{"formula": "PdAg2GaF6", "sg": "P-1", "case": "(110) slab, 6.5 Å thick film", "xc": "DFT-r2SCAN", "workfunction [eV]": 6.47}